Calculated properties

crystal & symmetry & case & theory & remark & result \\
\hline
Cl$_4$CuFe & No. 65 & - & DFT (PBE) & - & volume per atom 22.3 Å³ per atom \\
Cu$_2$InO$_4$Sc & No. 12 & - & rSCAN & - & calculated lowest direct bandgap 1.589 eV \\
Sr3Ga & Fm-3m & - & DFT (r2SCAN) & - & volume per atom 37.8 Å³ per atom \\
MnNi$_2$Pt & No. 65 & - & PET-OMat-S (machine-learned potential) & not the ground state; without LO-TO splitting & maximum zone-center phonon frequency (no LO-TO splitting) 263 cm-1 \\
Sb2Te3 & - & sheet, -1.5% biaxial strain in its plane & DFT-LDA & - & CBM depth below vacuum 4.18 eV \\
spinel CdIn2O4 & Fd-3m & - & DFT (PBE) & doubtful & bulk modulus B$_0$ 126 GPa \\
Cs2AuCuO2 & C2/m & - & MACE-MPA-0 (machine-learned potential) & - & ΔE$_f$ -1.00 eV per atom \\
Hf3ZrO8 & P-4m2 & - & DFT (PBEsol) & - & ΔE$_f$ -3.62 eV per atom \\
NbS$_5$Ta & No. 107 & - & SCAN & - & N(E) within ~0.2 eV of E$_F$ 0.410 states/eV per atom \\
Ba3HfSn2S9 & Cmmm & - & revTPSS & doubtful: it includes the strain energy of another functional's geometry & ΔE$_f$ -1.36 eV per atom \\
Ni2GeSi & Pmc21 & +1.5% biaxial strain in the (001) plane & DFT (PBE) & doubtful: it includes the strain energy of another functional's geometry & strain energy -4.551 meV/atom \\
Na$_2$NbO$_6$Ta & No. 225 & at 12 GPa & DFT (r2SCAN) & - & mass density 5.910 g/cm^3; average nearest-neighbor distance 2.099 angstrom \\
CdCl$_4$Mn & - & 2D slab, +2.4% biaxial strain in its plane & DFT (PBE) & - & highest spin magnetic moment among all atomic sites 4.480 μB \\
S$_{10}$Ta$_3$V & No. 8 & - & DFT (PBEsol) & - & mean distance between the sulfur site and the 2 closest atoms 2.331 angstrom \\
Co$_2$Fe$_3$Ni & No. 65 & +3% uniaxial strain along [100], other dimensions held & PET-OMat-S (machine-learned potential) & - & strain energy 8.376 meV/atom; σ$_{uniaxial}$ (tensile > 0) 7.651 GPa \\
Nb2CN & Cmmm & +2.25% shear strain between [010] and [001] & DFT (PBEsol) & - & calculated energy band gap 0.00 eV \\
BrClPt & No. 9 & +0.5% biaxial strain in the (010) plane & rev-vdW-DF2 & - & volume per atom 25.4 Å³ per atom \\
F$_2$N$_2$SnV & No. 6 & - & DFT (r2SCAN) & - & net magnetization 0.17 μB/atom \\
MgO$_7$Si$_2$Sn & No. 5 & - & LAK & doubtful & hole effective mass (harmonic mean over directions) 2.551 m₀ \\
CNTa$_2$ & No. 156 & -1% biaxial strain in the (0001) plane & DFT (r2SCAN) & - & volume per atom 13.3 Å³ per atom \\
anti-CdCl2-type Cs$_2$O & - & +1.2% biaxial strain in the (0001) plane & DFT (PBEsol) & - & strain energy 0.817 meV/atom; average in-plane stress (tensile positive) 0.322 GPa \\
BiIn$_2$Sb & No. 11 & - & DFT (PBEsol) & - & N(E) within ~0.2 eV of E$_F$ 0.274 states/eV per atom \\
GeSi$_7$ & No. 215 & +2% uniaxial strain along [111], other dimensions held & Tersoff (force field) & - & strain energy 4.637 meV/atom; σ$_{uniaxial}$ (tensile > 0) 3.608 GPa \\
BaHf$_2$O$_6$Pb & No. 25 & - & DFT (PBEsol) & - & frequency of the lowest Γ-point optical mode (negative values denote imaginary frequencies) 35.27 cm-1; average ε$_∞$ 5.330; polarization-averaged long-wavelength refractive index 2.309 \\